Calculated properties

We ran HSE06 on an O vacancy near the interface of SiO2 on GaN(1-100) (0.7 Å into the amorphous SiO2 from interface 2, at a site bonded to 1 Ga + 1 Si) (remark: one site in one model; not converged with the cell's size; this method missed its lab check) and found that its thermodynamic charge transition level ε(+2/0) referenced to the GaN valence band maximum is 1.47 eV, its thermodynamic transition level (+2/0), energy below the conduction band edge of GaN is 1.74 eV, its (+2/0) charge transition level above the VBM of amorphous SiO2 is 2.71 eV and its trap level (+2/0) below EC of a-SiO2 is 4.76 eV. We ran r2SCAN on r2SCAN+rVV10 geometries on intact adsorbed SiMe3Cl on monoclinic HfO2(-111) fluorinated to 18.3 F atoms/nm² (adsorbed at a surface density of 0.76 × 10¹⁴ per cm²) (remark: the surface is metastable, as it has a lower form; a bond of the surface opens) and found that its adsorbate-induced vacuum level shift relative to the adsorbate-free surface is -1.41 eV. We ran PBEsol on rescaled r2SCAN geometries on an interstitial P atom in AlRu (space group Pm-3m, #221) (PH3/H2 atmosphere at 1 bar per gas, in the absence of compound formation) (remark: not checked against measurements) and found that its common logarithm of the equilibrium P-to-host atom ratio in solid solution at 100 °C is -35.3, its common logarithm of the equilibrium P-to-host atom ratio in solid solution at 400 °C is -19.4 and its common logarithm of the equilibrium P-to-host atom ratio in solid solution at 800 °C is -11.9. We ran transition-state theory on r2SCAN+rVV10 on one CO molecule in organosilicate glass (SiCOH) with CH3/Si = 2/3 (Si27C18O45H54 model) (at one supercell's bottleneck, with a closest O–H contact of 2.24 Å and its centre 1.86 Å from the nearest atom of the empty host) (remark: not checked against measurements; the glass is a bond-switching model; uncertain by an order of magnitude or more; a real film may be far more permeable) and found that its log_10 of the 25 °C dilute-gas permeability through that cell, expressed in mol s⁻¹ m⁻¹ Pa⁻¹ is -24.0, its log_10 of the 200 °C dilute-gas permeability through that cell, expressed in mol s⁻¹ m⁻¹ Pa⁻¹ is -20.7 and its log_10 of the 400 °C dilute-gas permeability through that cell, expressed in mol s⁻¹ m⁻¹ Pa⁻¹ is -19.0. When polar orthorhombic (Pca21) ZrO2 with Ce on 12.5% of the cation sites, with the dopants filling adjacent cation planes in turn, normal to the polar phase's c axis (stress-free, Zr28Ce4O64 cell, uniform polarization reversal through the tetragonal structure) is calculated with LDA (remark: not checked against measurements), the polarization switching barrier is 9.0 meV per formula unit, the energy of the switched state relative to the initial state, with the dopant sites unchanged is 0.0 meV per formula unit and the spontaneous polarization Ps (half the switched charge along c) is 48.2 μC/cm². We ran r2SCAN+rVV10 on the initially clean, siloxane-terminated α-quartz SiO2(0001) surface after adsorption of 3.5 HF molecules per nm² (1.44 nm² supercell) (remark: a rebuilt layer, which a real surface needn't reach) and found that its mean QTAIM (Bader) atomic charge of added H bonded to 1 O is 0.63 e and its average H–O bond length of added H bonded to 1 O is 0.961 Å. We ran transition-state theory on r2SCAN+rVV10 on the reaction BuCCH → C6H9* + H* (by C-H scission; BuCCH = 1-hexyne) on bare ruthenium(0001) (lateral cell area 1.01 nm², under 10 Pa of gas) (remark: this method missed its lab check on sticking probabilities; assumes that the H is carried off) and found that its log10 of net reaction events per site per second at 150 °C, disregarding competing reactions is 4.5, its log10 of net reaction events per site per second at 250 °C, disregarding competing reactions is 4.4, its log10 of net reaction events per site per second at 350 °C, disregarding competing reactions is 4.4 and its log10 of net reaction events per site per second at 450 °C, disregarding competing reactions is 4.3. We ran r2SCAN ΔSCF on r2SCAN+rVV10 geometries on a Cl atom (in C3H7Cl2Si; bonded to Si, and to Zr of the surface; Cl-Si 2.20 Å, Cl-surface Zr 2.74 Å) of reacted Si(nPr)Cl3 (split into C3H7Cl2Si (on O and Zr) and Cl (on Zr)) on hydroxylated m-ZrO2(-111) at a bridging OH coverage of 4.5 nm⁻² (adsorbed at a surface density of 0.75 × 10¹⁴ per cm²) (remark: not checked against measurements; other products may be lower) and found that its core-level Cl 2p3/2 binding-energy shift (relative to Cl bonded to Si in gaseous Si(nPr)Cl3) is -1.79 eV, its initial-state part of the Cl 2p3/2 shift (relative to Cl bonded to Si in gaseous Si(nPr)Cl3) is -0.33 eV and its final-state (screening) part of the Cl 2p3/2 shift (relative to Cl bonded to Si in gaseous Si(nPr)Cl3) is -1.46 eV. We ran ωB97M-V//ωB97X-D3(BJ) on the gas-phase ion-pair formation e⁻ + SiH2(SMe) → SiH2⁺ + SMe⁻ + e⁻ (remark: not checked against measurements) and found that its 0 K thermochemical limit for the reaction is 9.85 eV. When MgCo6Ge6 (space group P6/mmm) (r2SCAN structure) is calculated with HSE06, the (ρ₀λ)_a, constant mean free path is 48.9 ×10⁻¹⁶ Ω m², the ρ₀λ product along c (constant mean free path approximation) is 7.48 ×10⁻¹⁶ Ω m² and the resistivity times electron mean free path (same λ for all states, from the directional mean of the conductivity) is 17.2 ×10⁻¹⁶ Ω m². When the reaction Ir(acac)* + O* → Ir* + CH3C(O)2CHC(CH3)O* on Ir(111) (acac: acetylacetonate) is calculated with rev-vdW-DF2 (remark: this method puts whole depositions too far uphill), the ΔE_rxn (species adsorbed separately) is 0.69 eV. When V_O near the a-HfO2/a-In3GaZn2O8 interface (distance to interface 1 = 4.0 Å, in a-In3GaZn2O8, nearest neighbors 3 × In, 1 × Zn) is calculated with r2SCAN (remark: one site in one model; shallow levels aren't counted; the defect moves or rebonds away from this site; a lower structure may be missing), the charge state stable throughout the band gap of amorphous In3GaZn2O8 is 2 e. When gaseous Se(SiH3)⁺ (triplet, cation of: (silyl)selenium) is calculated with ωB97X-D3(BJ), the stockholder (Hirshfeld) charge on Se is 0.57 e, the Hirshfeld partial charge on the silyl ligand is 0.42 e, the Hirshfeld ρs(Se) is 1.85 and the integrated Hirshfeld spin density on the silyl group is 0.14. We ran ωB97M-V//ωB97X-D3(BJ) on the gas-phase dissociation As2H4⁺ → AsH2⁺ + AsH2 (parent molecule: diarsane) (remark: not checked against measurements) and found that its energy of dissociation at 0 K is 2.53 eV. We ran r2SCAN on heavily doped SiGe (F-43m) with 0.926% substitution of Ge by P ([P] = 2.2×10²⁰ cm⁻³) (neutral dopants arranged periodically in an ordered alloy, fixed undoped r2SCAN cell, without spin-orbit interaction) (remark: not checked against measurements) and found that its Fermi level position above the CBM is 0.102 eV. When a Ga atom (bonded to 4 O; 3.75 Å from the defect) at interstitial H (charge -1; as a hydroxyl; nearest metals In at 2.7 Å, In at 2.8 Å, In at 2.8 Å, Ga at 2.9 Å and Zn at 3.3 Å) in a-InGaZnO (In:Ga:Zn = 3:1:2) is calculated with HSE06 on r2SCAN geometries (remark: such values missed their lab check; a learned potential made the glass; it may ionize in a larger cell; metals trap two of the electrons, and in HSE06 such forms are almost never as stable as charge +1), the ⁷¹Ga quadrupole coupling constant (C_Q) is 12.7 MHz.